LAK + Boltzmann transport with a constant mean free path predicts that Y5Ge3C (P63/mcm) (r2SCAN structure) (remark: the same calculation in r2SCAN missed its lab check; so anisotropic that a polycrystal's value can lie far from the mean) has a normal Hall coefficient at 295 K (low field along a, negative for n-type conduction) of 9.39 ×10⁻¹⁰ m³/C, a normal Hall coefficient at 295 K in a weak magnetic field parallel to c (negative for n-type conduction) of -35.0 ×10⁻¹⁰ m³/C and a direction-averaged ordinary low-field Hall coefficient RH at 295 K (negative for electrons) of -5.42 ×10⁻¹⁰ m³/C.
r²SCAN+SOC + Boltzmann transport with a constant mean free path gives In2PdCa (Cmcm) (r2SCAN structure, axes a < c < b) (remark: the same calculation in r2SCAN missed its lab check; a component's sign depends on the scattering that is assumed) a normal Hall coefficient at 295 K (low field along a, negative for n-type conduction) of -0.774 ×10⁻¹⁰ m³/C, a weak-field ordinary Hall coefficient at 295 K with the magnetic field along the b axis of 3.85 ×10⁻¹⁰ m³/C, a normal Hall coefficient at 295 K in a weak magnetic field parallel to c (negative for n-type conduction) of -1.13 ×10⁻¹⁰ m³/C and a direction-averaged ordinary low-field Hall coefficient RH at 295 K (negative for electrons) of 0.647 ×10⁻¹⁰ m³/C.
LAK + Boltzmann transport with a constant mean free path predicts that MnP-type PdSi (Pnma) (r2SCAN structure, axes b < a < c) (remark: the same calculation in r2SCAN missed its lab check) has a normal Hall coefficient at 295 K (low field along a, negative for n-type conduction) of 0.690 ×10⁻¹⁰ m³/C, a weak-field ordinary Hall coefficient at 295 K with the magnetic field along the b axis of -3.78 ×10⁻¹⁰ m³/C, a normal Hall coefficient at 295 K in a weak magnetic field parallel to c (negative for n-type conduction) of 0.155 ×10⁻¹⁰ m³/C and a direction-averaged ordinary low-field Hall coefficient RH at 295 K (negative for electrons) of -0.979 ×10⁻¹⁰ m³/C.
PBEsol + Boltzmann transport with a constant relaxation time predicts that MgZr2 (R-3m) (r2SCAN structure) (remark: the same calculation in r2SCAN missed its lab check on Hall coefficients for a constant mean free path; the mean Hall coefficient's sign depends on the scattering that is assumed; so anisotropic that a polycrystal's value can lie far from the mean) has a normal Hall coefficient at 295 K (low field along a, negative for n-type conduction) of -3.72 ×10⁻¹⁰ m³/C, a normal Hall coefficient at 295 K in a weak magnetic field parallel to c (negative for n-type conduction) of -5.26 ×10⁻¹⁰ m³/C and a direction-averaged ordinary low-field Hall coefficient RH at 295 K (negative for electrons) of -4.23 ×10⁻¹⁰ m³/C.
PBEsol + Boltzmann transport with a constant mean free path predicts that β-Sn4Ir (r2SCAN structure) (remark: the same calculation in r2SCAN missed its lab check) has a normal Hall coefficient at 295 K (low field along a, negative for n-type conduction) of 4.08 ×10⁻¹⁰ m³/C, a normal Hall coefficient at 295 K in a weak magnetic field parallel to c (negative for n-type conduction) of 3.08 ×10⁻¹⁰ m³/C and a direction-averaged ordinary low-field Hall coefficient RH at 295 K (negative for electrons) of 3.74 ×10⁻¹⁰ m³/C.
PBEsol + Boltzmann transport with a constant mean free path gives Hf2Pd (Fd-3m) (r2SCAN structure) (remark: the same calculation in r2SCAN missed its lab check; it has a gap, or nearly one, in some functional, so may be no metal) an ordinary Hall coefficient R0 in the weak-field limit at 295 K (negative for electron-like carriers) of 5.41 ×10⁻¹⁰ m³/C.
HSE06 + Boltzmann transport with a constant relaxation time gives NiScB4 (Pbam) (r2SCAN structure, axes c < a < b) (remark: the same calculation in r2SCAN missed its lab check on Hall coefficients for a constant mean free path; the mean Hall coefficient's sign depends on the scattering that is assumed; so anisotropic that a polycrystal's value can lie far from the mean) a normal Hall coefficient at 295 K (low field along a, negative for n-type conduction) of 0.838 ×10⁻¹⁰ m³/C, a weak-field ordinary Hall coefficient at 295 K with the magnetic field along the b axis of 0.125 ×10⁻¹⁰ m³/C, a normal Hall coefficient at 295 K in a weak magnetic field parallel to c (negative for n-type conduction) of 5.59 ×10⁻¹⁰ m³/C and a direction-averaged ordinary low-field Hall coefficient RH at 295 K (negative for electrons) of 2.18 ×10⁻¹⁰ m³/C.
r²SCAN+SOC + Boltzmann transport with a constant mean free path gives CuPt7 (Fm-3m) (r2SCAN structure) (remark: the same calculation in r2SCAN missed its lab check; the mean Hall coefficient's sign depends on the scattering that is assumed) an ordinary Hall coefficient R0 in the weak-field limit at 295 K (negative for electron-like carriers) of 0.064 ×10⁻¹⁰ m³/C.
PBEsol + Boltzmann transport with a constant relaxation time gives FeB-type HfSi (r2SCAN structure, axes b < c < a) (remark: the same calculation in r2SCAN missed its lab check on Hall coefficients for a constant mean free path) a normal Hall coefficient at 295 K (low field along a, negative for n-type conduction) of -14.3 ×10⁻¹⁰ m³/C, a weak-field ordinary Hall coefficient at 295 K with the magnetic field along the b axis of -24.0 ×10⁻¹⁰ m³/C, a normal Hall coefficient at 295 K in a weak magnetic field parallel to c (negative for n-type conduction) of -10.7 ×10⁻¹⁰ m³/C and a direction-averaged ordinary low-field Hall coefficient RH at 295 K (negative for electrons) of -16.3 ×10⁻¹⁰ m³/C.
r²SCAN + Boltzmann transport with a constant relaxation time gives BaNiO3-type TiBaS3 (r2SCAN structure) (remark: this method missed its lab check on Hall coefficients for a constant mean free path; its Fermi surface is small, so slight doping could change this greatly; it has a gap, or nearly one, in some functional, so may be no metal; a component's sign depends on the scattering that is assumed; may not be converged) a normal Hall coefficient at 295 K (low field along a, negative for n-type conduction) of -242 ×10⁻¹⁰ m³/C, a normal Hall coefficient at 295 K in a weak magnetic field parallel to c (negative for n-type conduction) of -137 ×10⁻¹⁰ m³/C and a direction-averaged ordinary low-field Hall coefficient RH at 295 K (negative for electrons) of -207 ×10⁻¹⁰ m³/C.
r²SCAN + Boltzmann transport with a constant relaxation time predicts that LaPt2Ge2 (P4/nmm) (r2SCAN structure) (remark: this method missed its lab check on Hall coefficients for a constant mean free path; so anisotropic that a polycrystal's value can lie far from the mean) has a normal Hall coefficient at 295 K (low field along a, negative for n-type conduction) of 3.40 ×10⁻¹⁰ m³/C, a normal Hall coefficient at 295 K in a weak magnetic field parallel to c (negative for n-type conduction) of -1.08 ×10⁻¹⁰ m³/C and a direction-averaged ordinary low-field Hall coefficient RH at 295 K (negative for electrons) of 1.91 ×10⁻¹⁰ m³/C.
r²SCAN+SOC + Boltzmann transport with a constant relaxation time gives Lu4PdGa12 (Im-3m) (r2SCAN structure) (remark: the same calculation in r2SCAN missed its lab check on Hall coefficients for a constant mean free path) an ordinary Hall coefficient R0 in the weak-field limit at 295 K (negative for electron-like carriers) of -0.474 ×10⁻¹⁰ m³/C.
HSE06 + Boltzmann transport with a constant mean free path predicts that SnCdNa2 (P63/mmc) (r2SCAN structure) (remark: the same calculation in r2SCAN missed its lab check; its Fermi surface is small, so slight doping could change this greatly; so anisotropic that a polycrystal's value can lie far from the mean) has a normal Hall coefficient at 295 K (low field along a, negative for n-type conduction) of -693 ×10⁻¹⁰ m³/C, a normal Hall coefficient at 295 K in a weak magnetic field parallel to c (negative for n-type conduction) of 528 ×10⁻¹⁰ m³/C and a direction-averaged ordinary low-field Hall coefficient RH at 295 K (negative for electrons) of -286 ×10⁻¹⁰ m³/C.
LAK + Boltzmann transport with a constant relaxation time predicts that SnAgLi2 (Fm-3m) (r2SCAN structure) (remark: the same calculation in r2SCAN missed its lab check on Hall coefficients for a constant mean free path; the lattice has imaginary phonons at 295 K in one or more functionals) has an ordinary Hall coefficient R0 in the weak-field limit at 295 K (negative for electron-like carriers) of 0.865 ×10⁻¹⁰ m³/C.
r²SCAN + Boltzmann transport with electron-phonon scattering gives CsCl-type AlY (remark: this method missed its lab check on Hall coefficients for a constant mean free path; the phonons aren't converged) an ordinary Hall coefficient R0 in the weak-field limit at 295 K (negative for electron-like carriers) of -3.72 ×10⁻¹⁰ m³/C and a lattice-scattering-limited Hall mobility at 295 K of 17 cm²/Vs.
HSE06 + Boltzmann transport with a constant relaxation time predicts that Ir3YB2 (P6/mmm) (r2SCAN structure) (remark: the same calculation in r2SCAN missed its lab check on Hall coefficients for a constant mean free path; so anisotropic that a polycrystal's value can lie far from the mean) has a normal Hall coefficient at 295 K (low field along a, negative for n-type conduction) of 4.25 ×10⁻¹⁰ m³/C, a normal Hall coefficient at 295 K in a weak magnetic field parallel to c (negative for n-type conduction) of -1.25 ×10⁻¹⁰ m³/C and a direction-averaged ordinary low-field Hall coefficient RH at 295 K (negative for electrons) of 2.42 ×10⁻¹⁰ m³/C.